First-principles data

According to r²SCAN+rVV10, anatase TiO2 co-doped with 1 V on Ti and 1 N on O sites per 16 formula units (lowest-energy configuration found, zero stress, space group Pm) (remark: not checked against measurements) has an effective number of nearest neighbors around V of 4.5, a maximum V displacement from the ideal position of 0.26 Å, a maximum O displacement from the ideal position of 0.07 Å and a maximum N displacement from the ideal position of 0.14 Å.